| Compound | System | Functional | Remark | Initial-state Bader charge of Mo (no core hole) [e] | Q_Bader of Mo (final state, incl. core-hole charge) [e] |
|---|---|---|---|---|---|
| Mo(110) slab with a p(2×1) array of O adatoms in threefold-coordinated hollows (½ monolayer) | surface Mo atom (bonded to O and 10 Mo, and to O and Ru of the adsorbate; 1.1 Å below the adsorbate-free surface's top heavy atom) beside reacted RuO4 (split into O3Ru (on Mo) and O (on Mo)), θ = 0.89 nm⁻² | r²SCAN on r²SCAN+rVV10 geometries | other products may be lower | 0.72 | 0.26 |